crystal	case	method	remark	isotropic ¹¹⁵In hyperfine coupling [MHz]	principal ¹¹⁵In hyperfine value (smallest in size) [MHz]	principal ¹¹⁵In hyperfine value (middle in size) [MHz]	principal ¹¹⁵In hyperfine value (largest in size) [MHz]
amorphous InGaZnO4	In atom (neighbours O at 2.07, 2.12, 2.19, 2.23 and 2.35 Å; H at 1.91 Å; nearest metal Zn at 2.96 Å; 1.91 Å from the defect) at interstitial H (charge 0; as H on metal; nearest metals Zn at 1.7 Å, In at 1.9 Å, Ga at 2.8 Å, Zn at 2.8 Å and In at 2.9 Å)	DFT (r2SCAN)	a learned potential made the glass; the structure isn't a minimum in HSE06; this method's Ga and In couplings were 30 to 70% too small in two measured radicals; the isotropic part lacks core polarization; this form is never the stable one in HSE06	-88.0	-48.0	-103	-112